Simulation summary

CsRb2TcO4 in #121
functional: vdW-DF2
remark: doubtful: it includes the strain energy of another functional's geometry
enthalpy of mixing ΔH_mix from the I-42m end members Cs3TcO4 and Rb3TcO4: -10.63 meV/atom

Cs2RbTcO4 in I-42m
functional: LDA
remark: doubtful: it includes the strain energy of another functional's geometry
enthalpy of mixing ΔH_mix from the I-42m end members Cs3TcO4 and Rb3TcO4: 15.10 meV/atom